amorphous GeS2, reaction Ge-S + H2O → Ge-OH + H-S of one molecule with one Ge-S bond, at one 2.14 Å bond picked for a low transition state and for a low product, with the attacked Ge bonded to 3 S, and the leaving S to 2 Ge at an angle of 100° to the bond, before the molecule comes / r2SCAN+rVV10 (remark: a learned potential made the glass) / net charge on the attacked Ge by Bader partitioning 1.31 e / atoms-in-molecules (AIM) net charge of the leaving sulfur -0.66 e
a-Al2O3 (7.2 OH/nm²), reaction O-H* + AlMe2(OiPr) → O-AlMe(OiPr)* + CH4 (AlMe2(OiPr) = isopropoxodimethylaluminium) at a full inhibitor layer of bis(dimethylamino)dimethylsilane (bound by SiMe2(NMe2)2 + H* → SiC4H12N* + C2H7N; 1.8 per nm²), less one molecule per cell,, 1.11 nm² cell / ωB97M-V//r2SCAN+rVV10 (remark: not checked against measurements; one patch of a glass that a learned potential made; the slab has a lower form) / transition-state energy referenced to the reactants at infinite separation -1.83 eV / energy barrier with respect to the adsorbed state 0.74 eV / transition-state destabilization by the inhibitor (positive if raised), inhibited minus uninhibited surface at their respective best sites -0.10 eV / final-state energy with products adsorbed, relative to reactants at infinite separation -3.56 eV / overall reaction energy, separated reactants to separated products -3.36 eV
oxidation of the germanium model compound GeH2(GeH3)–GeH3 at its Ge–Ge bond with AcOOH in water, 3 further explicit waters, etchant at 1 mol/L, one-step oxidation / LC-ωPBE-D3(BJ)/SMD//B3LYP-D4 (remark: this method missed its lab check; B3LYP-D4 and ωB97M-V disagree, so the saddle may be misplaced; ωB97M-V's barriers for Ge and SiGe are far above those from measured etch rates) / Δ‡G at 25 °C (greatest increase from the reactants or any preceding local minimum) 183.4 kJ/mol / log₁₀(k_TST/s⁻¹) per bond (25 °C, [etchant] = 1 M) -19.3
amorphous SiO2 bearing 4.1 silicon-bound CH3 groups per square nanometer, N atom (in a molecule with no bond to the surface; bonded to 2 C and Zr; one of 3 alike) of intact adsorbed ZrCp(NMe2)3, coverage 0.69 per nm² / HSE06 ΔSCF on r2SCAN+rVV10 geometries (remark: its lab check passed, but had no case like this; one small patch, and a learned potential made the glass) / N 1s binding energy (referenced to the vacuum level of the adsorbate-free surface, calibrated to one measured line) 402.07 eV